Calculated properties

We ran EAM (force field) on L12 Ni₃Fe and found that its energy relative to the P2/m phase is -57.98 meV per atom.